With DD-PBE0 on HSE06 geometries, we obtain for the N_O–Mg_Al pair in alpha-aluminium oxide (charge -1, spin 1/2, about C1 symmetry, nucleus: O with 4 Al at 1.85 to 1.98 Å, 2.63 Å from the atom with the most spin) a Fermi contact hyperfine coupling a_iso of ¹⁷O of -10.2 MHz, a ¹⁷O anisotropic HFCC A_aniso (A∥ = A_iso + 2A_aniso) of -5.18 MHz, an oxygen-17 quadrupole coupling constant (QCC) of 2.48 MHz and an integrated spin magnetization in the atom's Voronoi volume of 0.028 electrons.